r2SCAN gives the copper titanium sulfide Cu4TiS4 (I-42m) (remark: without LO-TO splitting) a highest optical phonon frequency at Γ of 440 cm-1. HSEsol predicts that the Ni-Au compound NiAu (P4/nmm) (P = 8 GPa) (remark: doubtful: the run may have ended in a false, metastable or unconverged electronic or spin state; without LO-TO splitting) has a highest optical phonon frequency at Γ of 324 cm-1. PBEsol gives the Zr-Cu-Zn compound Zr4CuZn (P4/mmm) (at the lattice parameters of Ti4CuZn) (remark: without LO-TO splitting) a highest optical phonon frequency at Γ of 282 cm-1. PET-OMAD-S (machine-learned potential) gives the Zr-Cd-Zn compound Zr2CdZn6 (P6/mmm) (remark: without LO-TO splitting) a highest optical phonon frequency at Γ of 220 cm-1. r2SCAN predicts that the Hf-Zr compound Hf3Zr (Pm-3m) (remark: without LO-TO splitting) has a highest optical phonon frequency at Γ of 146 cm-1. MACE-MPA-0 (machine-learned potential) predicts that the magnesium cadmium zinc selenide MgCdZn3Se5 (Imm2) (remark: without LO-TO splitting) has a highest optical phonon frequency at Γ of 306 cm-1. SOGGA predicts that BSi2As (I-42d) (-0.5% biaxial strain in the (100) plane) (remark: without LO-TO splitting) has a highest optical phonon frequency at Γ of 760 cm-1. PBEsol predicts that chalcopyrite cadmium germanium phosphide (remark: without LO-TO splitting) has a highest optical phonon frequency at Γ of 378 cm-1. LDA gives the titanium selenide Ti2Se3 (R-3c) (remark: without LO-TO splitting) a highest optical phonon frequency at Γ of 316 cm-1. optPBE-vdW predicts that L12 TiPd3 (remark: without LO-TO splitting) has a highest optical phonon frequency at Γ of 205 cm-1. PBEsol predicts that the hafnium gallium silicide Hf4Ga3Si5 (Cm) (remark: without LO-TO splitting) has a highest optical phonon frequency at Γ of 377 cm-1. HSE06 gives LaMo2Si2C (P4/mmm) (remark: without LO-TO splitting) a highest optical phonon frequency at Γ of 523 cm-1. r2SCAN predicts that the barium indium phosphide BaIn2P2 (R-3m) (remark: without LO-TO splitting) has a highest optical phonon frequency at Γ of 268 cm-1. r2SCAN gives Ba3Al2MoO9 (P-3m1) (at 4 GPa) (remark: without LO-TO splitting) a highest optical phonon frequency at Γ of 765 cm-1. PBEsol predicts that BaSrCa2O2S2 (P3m1) (at the lattice parameters of BaSrCd2O2S2) (remark: without LO-TO splitting) has a highest optical phonon frequency at Γ of 586 cm-1. HISS predicts that the lanthanum platinum tin silicide LaPtSn2Si (I4mm) (remark: without LO-TO splitting) has a highest optical phonon frequency at Γ of 386 cm-1.